First-principles data

Compound & Symmetry & Functional & Remark & Enthalpy of mixing ΔH_mix with respect to pure Im-3m tantalum and Im-3m niobium [meV per atom] \\
\hline
ordered Ta0.5Nb0.5 & #221 & optB88-vdW & doubtful: it includes the strain energy of another functional's geometry & -3.090 \\